First-principles data

## B substituting for Si at the Σ3 (111)[1-10] symmetric tilt grain boundary in diamond-cubic Si, charge state q = 0, one solute per 1.16 nm² of boundary
DFT (PBEsol) results
remark: not checked against measurements; a carrier is delocalized, so it depends on the cell's size
segregation energy from a substitutional site in bulk Si (negative if bound) (most stable site): 0.00 eV